Simulation summary

Zr2Pd3AlCl2 [I-4m2] (at 0.5 GPa) was studied in r2SCAN+D3(BJ)-ATM, where its electronic density of states near the Fermi level (within about 0.2 eV) equals 0.466 states/eV per atom.

Within WC, Ca$_3$Pb [Pm$\bar{3}$m, #221] (biaxially strained by -1% in the (110) plane) (remark: doubtful: the average over energy may be far from the value at the Fermi level itself, and can even change the other way) is found to have an electronic density of states near the Fermi level (within about 0.2 eV) of 0.654 states/eV per atom and a mean magnitude of the group velocity on the Fermi surface of 1.771 10⁵ m/s.

Within WC, CoNi [P6$_3$/mmc, #194] is found to have an electronic density of states near the Fermi level (within about 0.2 eV) of 1.033 states/eV per atom, a mean magnitude of the group velocity on the Fermi surface of 3.233 10⁵ m/s, a near-E$_F$ spin polarization of -69.59 % and a maximum atom-resolved spin moment of 1.704 Bohr magnetons. Experimentally, CoNi (Fm-3m) has an ordered moment of 1.8 μB (for Co, neutron diffraction).

Within r2SCAN, Li$_2$AgSn [Fm$\bar{3}$m, #225] is found to have an electronic density of states near the Fermi level (within about 0.2 eV) of 0.279 states/eV per atom, a mean magnitude of the group velocity on the Fermi surface of 10.94 10⁵ m/s, a G$_{VRH}$ of 17.56 GPa, a Hill Young's modulus E$_H$ of 46.43 GPa, an elastic stiffness coefficient c$_{11}$ of 47.64 GPa and an elastic stiffness coefficient c$_{12}$ of 41.48 GPa.

Within PBE+D3, cubic SnP is found to have an electronic density of states near the Fermi level (within about 0.2 eV) of 0.317 states/eV per atom and a mean magnitude of the group velocity on the Fermi surface of 13.91 10⁵ m/s.

Hg₂AsBr [R3̄m] (on the lattice of Hg2PBr) was studied in PBE+D3(BJ), where its electronic density of states near the Fermi level (within about 0.2 eV) equals 0.340 states/eV per atom and its mean magnitude of the group velocity on the Fermi surface equals 6.861 10⁵ m/s.

Within LDA, Cd$_2$OTe [P3m1, #156] (under 4 GPa) is found to have an electronic density of states near the Fermi level (within about 0.2 eV) of 0.257 states/eV per atom.

Li$_2$Lu [Fd$\bar{3}$m, #227] was studied in PBE+D3(BJ), where its electronic density of states near the Fermi level (within about 0.2 eV) equals 0.820 states/eV per atom.

Within PBE, Cd$_5$ZnP$_2$BiAs [Amm2, #38] (biaxially strained by -1.5% in the (001) plane) (remark: doubtful) is found to have an electronic density of states near the Fermi level (within about 0.2 eV) of 0.078 states/eV per atom.

Within RPBE, Ti3MoRuCo [P4mm] (-0.5% biaxial strain in the (001) plane) is found to have an electronic density of states near the Fermi level (within about 0.2 eV) of 0.749 states/eV per atom, a near-E$_F$ spin polarization of -4.40 % and a maximum atom-resolved spin moment of 0.591 Bohr magnetons.

Within PBEsol, TiPdSi$_2$ [Pmn2$_1$, #31] (uniaxially strained by +1% along [100]) is found to have an electronic density of states near the Fermi level (within about 0.2 eV) of 0.439 states/eV per atom.

TiPdGe [P$\bar{6}$2m, #189] was studied in r2SCAN, where its electronic density of states near the Fermi level (within about 0.2 eV) equals 0.446 states/eV per atom.

Within r2SCAN, Pb$_3$Si$_5$ [C222, #21] (in the unit cell of Pb$_3$Ge$_5$) is found to have an electronic density of states near the Fermi level (within about 0.2 eV) of 0.469 states/eV per atom.

Within LAK, WMoNi2 [Pmm2] (+1.6% biaxial strain in the (100) plane) is found to have an electronic density of states near the Fermi level (within about 0.2 eV) of 0.767 states/eV per atom, an E(ε) − E(0) of 9.523 meV atom⁻¹ and an average of the two in-plane principal stresses (tension taken as positive) of 6.970 GPa.

NbWAs₂P₂ [Cm] (-1.5% uniaxial strain along [001]) was studied in PBEsol, where its electronic density of states near the Fermi level (within about 0.2 eV) equals 0.452 states/eV per atom, its E(ε) − E(0) equals 2.471 meV atom⁻¹ and its uniaxial stress (tension positive) equals -3.156 GPa.

PtPdSi [Pm, #6] (biaxially strained by +1.5% in the (001) plane) was studied in PBEsol, where its electronic density of states near the Fermi level (within about 0.2 eV) equals 0.208 states/eV per atom, its E(ε) − E(0) equals 4.124 meV atom⁻¹ and its average of the two in-plane principal stresses (tension taken as positive) equals 2.949 GPa.